First-principles data

When AlSi$_2$P (space group R3m, #160) is calculated with HSE06, the net magnetization is 0.00 Bohr magnetons per atom.

When Mn$_3$Fe$_4$Co$_8$Ge (space group Pm$\bar{3}$m, #221) (start: PBEsol) is calculated with G0W0 from PBEsol, the τ$_e$ at 2 eV (G₀W₀, PBEsol starting point) is 4.3 fs, the hot-electron inelastic scattering length at 2 eV by G0W0 starting from PBEsol is 1.2 nm, the quasihole lifetime at 2 eV from one-shot GW on top of PBEsol is 5.2 fs, the PBEsol+G₀W₀ inelastic mean free path (IMFP) of 2 eV holes is 0.6 nm, the hot-electron inelastic scattering length at 5 eV by G0W0 starting from PBEsol is 0.8 nm and the majority/minority spin ratio of the hot-electron mean free path at 2 eV from one-shot GW on top of PBEsol is 20.4.

When Ni$_3$Sc$_{12}$N$_{12}$H$_2$ (space group Immm, #71) is calculated with r2SCAN (remark: the magnetic order is undecided), the highest magnetic moment on any atom is 0.45 μ_B, the spontaneous magnetization is 0.03 T, the modulus of the electron spin polarization P(E$_F$) is 37 % and the energy gain of the FM state over the most stable alternative spin configuration is 0.0 meV per magnetic atom.

When Ag$_3$Au$_2$In (space group P$\bar{3}$m1, #164) is calculated with r2SCAN, the ΔE$_f$ is -0.10 eV/atom.

We ran r²SCAN+rVV10 on a LiScAl$_2$(210) slab (space group Fm$\bar{3}$m, #225) (remark: perhaps lowered by a distortion) and found that its surface energy is 1.31 J m-2.

When Pd3BiTe (space group R3) is calculated with r2SCAN, the Allen–Dynes logarithmic average frequency is 8.4 meV, the λ$_L$ (clean limit, r2SCAN) is 60 nm, the clean-limit coherence length (r2SCAN) is 768 nm and the r2SCAN product λ⟨ω²⟩ of EPC constant and mean square phonon frequency is 68 meV².

We ran r2SCAN on the (10-10) surface of 4H-GaP (space group P63mc) and found that its surface energy is 1.02 J m-2. Experiment gives GaP (F-43m) a surface energy of 2.6 J/m² (single crystal, (100) face, indentation bend fracture).

We ran r2SCAN on a V$_4$CAs$_3$(10$\bar{1}$2) slab (space group P6$_3$/mmc, #194) and found that its work function φ is 4.56 eV.